DFT results

- interstitial O in a stack of monoclinic HfO2(010) between W(110) electrodes with 5.6 more O per nm², in HfO2 (monoclinic), d = 9.7 Å from the outer electrode plane at interface 1, 9.4x10^13 cm^-2: DFT (r2SCAN) (remark: one site in one model; includes a wider rearrangement of the stack; a lone defect's would differ; only one void was searched; not checked against measurements) formation energy at the electrode's Fermi level (against O2 molecules) -1.47 eV
- N on O's site in amorphous In-Zn oxide (In:Zn = 5:1), at an O site originally bonded to Zn at 1.87 Å, Zn at 1.91 Å, In at 2.03 Å: DFT (r2SCAN) (remark: a learned potential made the glass; not checked against measurements, and a related check on crystals missed; a single hole may be bound too weakly; one site in one model; in a larger cell the conduction band may take its electrons) transition level below conduction band (0/-1) -0.32 eV, transition level above valence band (0/-1) 1.34 eV
- B2 RuAl (Pm-3m), Sb on Al's site: DFT (r2SCAN) (remark: not checked against measurements) isotropic principal value of the elastic dipole (positive if it expands the crystal) 8.5 eV
- OH- and NH-terminated β-Si3N4(0001) (6.0 OH/nm², 6.0 NH/nm²), reaction O-H* + Hf(NMe2)4 → O-Hf(NMe2)3* + HNMe2 (Hf(NMe2)4 = tetrakis(dimethylamido)hafnium) at a full inhibitor layer of bis(dimethylamino)dimethylsilane (bound by SiMe2(NMe2)2 + H* → SiC4H12N* + C2H7N; 2.0 per nm²), 1.50 nm² supercell, gas pressure 10 Pa: transition-state theory on optB88-vdW//r2SCAN+rVV10 (remark: not checked against measurements; a higher saddle may lie on the way; from a constrained structure, not a true saddle; the slab has a lower form; with estimated vibrations) Arrhenius activation energy of the reaction from the adsorbed state (250 °C) 2.30 eV, log10 of the rate constant of the reaction from the adsorbed state in s⁻¹ (250 °C) -9.8, log10 of the reaction probability per collision (250 °C) -22.3
- 4-atom Ag cluster on Ru(0001), with a full layer of H in fcc hollows, adsorbed without reacting with the surface: r2SCAN+rVV10 (remark: this method missed its lab check) energy of the heaped or upright form less the flat-lying form -0.20 eV
- loss of one N atom from adsorbed NCCN to the Ir(111) surface, leaving CCN* and N*: optB88-vdW//rev-vdW-DF2 (remark: not checked against measurements) reaction energy (each species adsorbed separately) -1.07 eV
- amorphous SiO2 with a surface OH density of 4.1 nm⁻², N atom (in a molecule with no bond to the surface; bonded to 2 C and Si; accepting an H bond from O) of intact adsorbed trimethyl(pyrrolidino)silane, coverage 0.69 × 10¹⁴ cm⁻²: HSE06 ΔSCF on r2SCAN+rVV10 geometries (remark: its lab check passed, but had no case like this; one small patch, and a learned potential made the glass; the surface is metastable, as it has a lower form; at best metastable, as a reacted form is lower) core-level N 1s binding energy (from the vacuum level of the adsorbate-free surface, calibrated to one measured line) 404.30 eV
- gas-phase dissociative electron attachment e⁻ + WOCl4(SMe2) → WOCl3(SMe2) + Cl⁻: B2GP-PLYP-D3(BJ)//ωB97X-D3(BJ) (remark: not checked against measurements) thermochemical threshold energy at 0 K -0.98 eV
- 4H-SiC(0001), with one H on each top Si atom, after adsorbing 8.1 H per nm², reaction 1/2 H2(g) → H(surface), 0.98 nm² supercell: RPBE//r2SCAN+rVV10 (remark: r2SCAN+rVV10 missed its lab check on metals; a rebuilt layer, which a real surface needn't reach; on the hexagonally stacked one of this polytype's two terraces) mean reaction energy (from zero up to this coverage) 0.14 eV, mean reaction energy (from 6.1 per nm² up to this coverage) -0.20 eV
- one Ti atom on free-standing pristine graphene, at 4% biaxial tension: r2SCAN+rVV10 (remark: this method missed its lab check) binding energy (at its deepest site, against the free atom, positive if bound) 1.95 eV, energy relative to the free atom (at the transition state for passing through) 3.63 eV, energy relative to bulk Ti (at its deepest site) 2.93 eV, energy relative to bulk Ti (at the transition state for passing through) 8.51 eV
- gas-phase abstraction Ru(CH2CHCHCH2)(PhEt) + H → Ru(cyclo[C(CHCH3)CHCHCHCHCH])(CH2CHCHCH2) + H2, PhEt: ethylbenzene: PW6B95-D3(BJ)//ωB97X-D3(BJ) (remark: the same calculation in ωB97M-V missed its lab check on transition metals' reaction enthalpies) reaction enthalpy at 298 K -67.2 kJ/mol
- Si dangling bond (backed by three N) with added Cl near the interface of SiO2 on Si3N4, 6.8 Å from interface 1 on the amorphous Si3N4 side: TASK (remark: one site in one model; a metastable level in HSE06; the glass itself may hold the carrier; a lower structure may be missing; the passivant doesn't stay bonded at the defect; the defect moves or rebonds away from this site; the same calculation in HSE06 missed its lab check) transition level above valence band of amorphous Si3N4 (+2/+1) 0.21 eV
- amorphous phase of In-Ga-Zn-O with 1:2:1 cation stoichiometry, O atom (neighbours Ga at 1.89 Å (which has 4 O), Zn at 2.06 Å (4 O), In at 2.11 Å (5 O), In at 2.54 Å (6 O); 3.25 Å from the defect) at interstitial H (charge -1; as H on metal; nearest metals Zn at 1.5 Å, Ga at 2.1 Å, In at 3.3 Å, Zn at 3.4 Å and Ga at 3.5 Å): HSE06 ΔSCF on r2SCAN geometries (remark: not checked against measurements; a learned potential made the glass; usually not the lowest form at this charge; includes a lasting rearrangement of the glass; without the cell's charged background, about 0.2 eV higher per unit of positive charge) core-level O 1s binding-energy shift (relative to its element's mean in the defect-free film) 0.00 eV
- aqueous cleavage of the As-O bond of As(OH)2-OAs(OH)2 (a cluster model of the native oxide of a III-V compound of As) by H2O2 (keeping its O-O bond), 1 M etchant, +3 explicit H2O, direct reaction, no adduct formed: ωB97M-V/SMD//B3LYP-D4 (remark: this method missed its lab check) Gibbs energy of the reactant complex relative to the separated reactants (25 °C) 17.7 kJ/mol, Gibbs energy of the transition state relative to the separated reactants (As-O forms, As-O breaks and H transfer, 25 °C) 88.5 kJ/mol, Gibbs energy of the product complex relative to the separated reactants (25 °C) 26.1 kJ/mol
- the gas-phase dissociation MeCpH → C5H5 (SMILES [C]1=CC=CC1) + CH3, parent molecule: 1-methylcyclopentadiene: r2SCAN-D4//ωB97X-D3(BJ) (remark: not checked against measurements) bond dissociation energy at 0 K 4.26 eV
- amorphous phase of In-Ga-Zn-O with 5:1:3 cation stoichiometry, O atom (bonded to 2 In and 1 Zn at 1.99 to 2.09 Å), quenched structure 1, no defects: HSE06 on r2SCAN geometries (remark: such values missed their lab check; a learned potential made the glass) quadrupole coupling C_Q of ¹⁷O 4.47 MHz
- AlCl3 on the (001) face of fluorinated monoclinic HfO2 with 7.6 bridging F/nm², 0.95 intact molecules per nm²: RPA+rSE@PBEsol//r2SCAN+rVV10 (remark: not checked against measurements; one of several forms of this termination; counts from the monomer, though the vapour can be largely dimers; the surface is metastable, as it has a lower form) adsorption energy (negative if bound) -2.36 eV
- scission of surface-bound Si(CH3)(CHCH2) into surface-bound SiCH3 and CH2CH on Cu(111): harmonic transition-state theory on rev-vdW-DF2 (remark: this method missed its lab check on barriers; the saddle has no imaginary mode on a rigid slab) log10 of the forward rate constant in s⁻¹ (200 °C) 6.0, log10 of the forward rate constant in s⁻¹ (300 °C) 7.1, log10 of the forward rate constant in s⁻¹ (400 °C) 7.9, log10 of the backward rate constant in s⁻¹ (300 °C, per site at unit coverages) 12.1
- amorphous InGaZnO4 (cooled at 3 K/ps), O atom (bonded to 1 In, 2 Ga and 1 Zn; 3.54 Å from the defect) at interstitial H (charge -1; as H on metal; nearest metals Zn at 1.8 Å, In at 1.9 Å, Zn at 2.5 Å, In at 3.4 Å and Zn at 3.5 Å): DFT (r2SCAN) (remark: such values missed their lab check; a learned potential made the glass; usually not the lowest form at this charge; includes a lasting rearrangement of the glass) quadrupole coupling C_Q of ¹⁷O -1.49 MHz, field-gradient asymmetry η 0.65
- Sr and Ge co-doped wurtzite AlN (8.33% and 8.33% of cation sites, respectively), zero stress, one Al40Sr4Ge4N48 special quasirandom structure (SQS): DFT (LDA) (remark: the same calculation in r2SCAN+rVV10 missed its lab check) optical permittivity perpendicular to c 4.89, optical permittivity along c 5.06
- [Zn(C6H4O2)(H2O)4](aq), octahedral, singlet, ligand bound by 2 phenolic O; ligand, in any protonation state: catecholate: ωB97M-V/SMD//B3LYP-D4 with no outer waters Wiberg bond order from Zn to the ligand's phenolic O 0.16, lowest Wiberg bond order from Zn to water 0.08, highest Wiberg bond order from Zn to water 0.10
- amorphous In-Ga-Zn oxide (In:Ga:Zn = 2:1:1), O atom (neighbours Ga at 1.88 Å (which has 4 O), Zn at 1.96 Å (4 O), In at 2.09 Å (4 O)), defect-free, quenched sample 5: LAK ΔSCF on r2SCAN geometries (remark: not checked against measurements; a learned potential made the glass) core-level O 1s binding-energy shift (relative to its element's mean in the defect-free film) 0.34 eV
- amorphous In-Zn-O with In:Zn = 1:3, O atom (neighbours Zn at 1.93 Å (which has 4 O), Zn at 1.94 Å (4 O), Zn at 1.97 Å (4 O), Zn at 1.97 Å (4 O); 2.82 Å from the defect) at an O vacancy (charge 0; the missing O was bonded to 1 In and 3 Zn; nearest metals Zn at 1.7 Å, In at 1.9 Å, Zn at 2.1 Å, Zn at 2.4 Å and Zn at 3.2 Å): r2SCAN with half a core hole (remark: such values missed their lab check; a learned potential made the glass; it may ionize in a larger cell) shift of the onset of the O K-edge absorption (relative to the same atom without the defect) -0.36 eV, shift of the centroid of the O K-edge absorption (relative to the same atom without the defect) -0.02 eV
- Si(100)-(2×1), with one H on each dimer atom, band of the symmetric C-H stretch of CH3 bonded to C (one mode per cell) at the reacting site after the step Si-H* + Si(nPr)(OMe)3 → Si-Si(nPr)(OMe)2* + MeOH, 1.2 nm² cell: r2SCAN+rVV10 (remark: the product may have lower forms) mean length of the stretching bonds 1.094 Å, Cartesian force constant between the bond's two atoms (along the bond) 29.6 eV/Å²
- wurtzite GaN, H in an interstitial position adjacent to F in an interstitial position, charge 0, atom: N with 1 H at 1.01 Å, 3 Ga at 1.89 to 1.97 Å and 1 F at 2.31 Å, 1.0 Å from the defect: HSE06 ΔSCF on r2SCAN geometries (remark: such values missed their lab check) core-level N 1s binding-energy shift (relative to the perfect crystal) 0.49 eV
- amorphous In-Ga-Zn oxide (In:Ga:Zn = 3:1:2), O atom (bonded to 1 In, 1 Ga and 2 Zn; 3.94 Å from the defect) at an O vacancy holding one H (charge -1; as H on metal; the missing O was bonded to 2 In, 1 Ga and 1 Zn; nearest metals Ga at 1.9 Å, Zn at 1.9 Å, In at 2.1 Å, In at 2.3 Å and In at 3.7 Å): DFT (r2SCAN) (remark: not checked against measurements; a learned potential made the glass; metals trap two of the electrons, and in HSE06 such forms are almost never as stable as charge +1; without the cell's charged background, about 0.2 eV higher per unit of positive charge; with the core hole its sign may differ) initial-state O 1s binding-energy shift (relative to its element's mean in the defect-free film) 0.34 eV, initial-state O 1s binding-energy shift (relative to the same atom without the defect) 0.02 eV
- vacuum-separated ZrO2 (101) slab containing 5 cation planes and constructed from the tetragonal structure (space group P42/nmc), indexed with a = 3.6 Å, b = 3.6 Å, c = 5.2 Å, 1 × (O → 2 F) per 45 Å² surface cell on each side: r2SCAN+rVV10 (remark: not checked against measurements) surface stress along the cell's 7.19 Å edge (positive if tensile) 2.46 N/m, surface stress perpendicular to the cell's 7.19 Å edge (positive if tensile) 3.38 N/m, magnitude of the shear surface stress along the cell's 7.19 Å edge 0.57 N/m
- Ag (Fm-3m), F in an interstitial position, lowest-energy site, F coordinated by 6 Ag, F from HF with H2 released: r2SCAN+rVV10 on rescaled r2SCAN geometries (remark: not checked against measurements) solution energy (without zero-point energy) 1.56 eV, solution energy (with zero-point energy from r2SCAN) 1.49 eV
- polar orthorhombic (Pca21) ZrO2 with Ca on 3.12% of the cation sites and compensating vacancies on 1.56% of the O sites, (001) film at -1% biaxial strain, one quasi-random Zr31CaO63 cell, uniform polarization reversal with oxygen crossing the cation planes, through Pbcm: HSE06 on r2SCAN+rVV10 geometries calculated band gap (at the transition state) 4.8 eV
- the reaction MoO(NH3)(OH)* → MoO2(NH3)* + H* on Mo/N-terminated β-Mo2N(001): r2SCAN+rVV10//rev-vdW-DF2 (remark: the same calculation in rev-vdW-DF2 missed its lab check) activation barrier from the adsorbed reactant 0.86 eV
- gas-phase reaction SbBr3 + HF → SbFBr2 + HBr: ωB97M-V//PBE0-D3(BJ) (remark: not checked against measurements; the barrier from the reactants' complex may be much higher) activation enthalpy at 298 K (one step, from separated reactants) 59.0 kJ/mol, Gibbs energy of activation at 298 K and 1 bar (one step, from separated reactants) 99 kJ/mol, Gibbs energy of activation at 500 K and 1 bar (one step, from separated reactants) 127 kJ/mol, Gibbs energy of activation at 700 K and 1 bar (one step, from separated reactants) 155 kJ/mol
- O-vacancy defect near the Al2O3–4H-SiC(0001) interface, a-Al2O3/4H-SiC(000-1) C-face, interface 2, 1.8 Å into the a-Al2O3, site bonded to 3 Al: DFT (r2SCAN) (remark: one site in one model; one charge is only metastable; the glass itself may hold the carrier; not converged with the cell's size; the same calculation in HSE06 missed its lab check) transition level above valence band of 4H-SiC (-1/-2) 2.53 eV